Q: What does DFT-PBE give for cubic Mn3Pt8Ni12Si6 [Fm-3m, #225]?
A: The calculated band gap on the k-point mesh, which may exceed the true gap (0 if below 0.1 eV) is 0.00 eV.

Q: What does PBE+U give for rhombohedral GdFe12B6 [R-3m, #166]?
A: The calculated band gap on the k-point mesh, which may exceed the true gap (0 if below 0.1 eV) is 0.00 eV.

Q: What does DFT-r2SCAN give for orthorhombic Mg2FeOF4 [Cmcm, #63]?
A: The calculated band gap on the k-point mesh, which may exceed the true gap (0 if below 0.1 eV) is 1.07 eV.

Task: estimate the PBE+U result for orthorhombic HgCrO2 [Pnma, #62].
Answer: calculated band gap on the k-point mesh, which may exceed the true gap (0 if below 0.1 eV) 0.00 eV

Q: What does DFT-r2SCAN give for triclinic MnV2P4O14 [P-1, #2]?
A: The calculated band gap on the k-point mesh, which may exceed the true gap (0 if below 0.1 eV) is 0.76 eV.

Task: estimate the PBE+U result for Eu2Sr3Sn2As6 [Pbam].
Answer: calculated band gap on the k-point mesh, which may exceed the true gap (0 if below 0.1 eV) 0.00 eV

Q: What does DFT-r2SCAN give for Ba3TiV2O9 [P-3m1]?
A: The calculated band gap on the k-point mesh, which may exceed the true gap (0 if below 0.1 eV) is 0.00 eV.

Task: estimate the DFT-r2SCAN result for LiCoMo2O8 [C2/c].
Answer: calculated band gap on the k-point mesh, which may exceed the true gap (0 if below 0.1 eV) 0.88 eV

Q: What does DFT-r2SCAN give for hexagonal LuZn4FeO7 [P63/mmc, #194]?
A: The calculated band gap on the k-point mesh, which may exceed the true gap (0 if below 0.1 eV) is 0.35 eV.

Task: estimate the DFT-r2SCAN result for CaCoV3O10 [P-1].
Answer: calculated band gap on the k-point mesh, which may exceed the true gap (0 if below 0.1 eV) 1.08 eV

Q: What does PBE+U give for orthorhombic BaBiNiO4 [Pnma, #62]?
A: The calculated band gap on the k-point mesh, which may exceed the true gap (0 if below 0.1 eV) is 1.41 eV.

Task: estimate the PBE+U result for orthorhombic EuAgHg [Pnma, #62].
Answer: calculated band gap on the k-point mesh, which may exceed the true gap (0 if below 0.1 eV) 0.00 eV

Q: What does DFT-PBE give for cubic Ho3Ni6Ga2 [Im-3m, #229] (remark: 4f levels left out)?
A: The calculated band gap on the k-point mesh, which may exceed the true gap (0 if below 0.1 eV) is 0.00 eV.

Task: estimate the PBE+U result for Y2NiRuO6 [P21/c].
Answer: calculated band gap on the k-point mesh, which may exceed the true gap (0 if below 0.1 eV) 0.00 eV

Task: estimate the DFT-r2SCAN result for TbNi2O4 [Cmcm] (remark: 4f levels left out).
Answer: calculated band gap on the k-point mesh, which may exceed the true gap (0 if below 0.1 eV) 0.00 eV

Task: estimate the DFT-r2SCAN result for orthorhombic DyYFe2O6 [Pmc21, #26] (remark: 4f levels left out).
Answer: calculated band gap on the k-point mesh, which may exceed the true gap (0 if below 0.1 eV) 1.76 eV

Q: What does PBE+U give for tetragonal YV2F11 [I4/mcm, #140]?
A: The calculated band gap on the k-point mesh, which may exceed the true gap (0 if below 0.1 eV) is 1.92 eV.

Q: What does DFT-r2SCAN give for CaTi2Cr2O9 [Pmmn]?
A: The calculated band gap on the k-point mesh, which may exceed the true gap (0 if below 0.1 eV) is 0.20 eV.

Q: What does PBE+U give for cubic Eu6Os7Ga16 [Fm-3m, #225]?
A: The calculated band gap on the k-point mesh, which may exceed the true gap (0 if below 0.1 eV) is 0.00 eV.

Q: What does PBE+U give for orthorhombic rubidium tetrafluoroferrate(III) [Pmmn, #59]?
A: The calculated band gap on the k-point mesh, which may exceed the true gap (0 if below 0.1 eV) is 3.62 eV.

Task: estimate the DFT-r2SCAN result for tetragonal Lu4Mn3O12 [I4/mmm, #139].
Answer: calculated band gap on the k-point mesh, which may exceed the true gap (0 if below 0.1 eV) 0.00 eV

Q: What does PBE+U give for LiTb4CrO8 [Cmmm] (remark: 4f levels left out)?
A: The calculated band gap on the k-point mesh, which may exceed the true gap (0 if below 0.1 eV) is 2.17 eV.

Task: estimate the DFT-PBE result for orthorhombic V3W6Co3C2 [Imm2, #44].
Answer: calculated band gap on the k-point mesh, which may exceed the true gap (0 if below 0.1 eV) 0.00 eV

Task: estimate the PBE+U result for BaMn3V4O12 [P1].
Answer: calculated band gap on the k-point mesh, which may exceed the true gap (0 if below 0.1 eV) 0.25 eV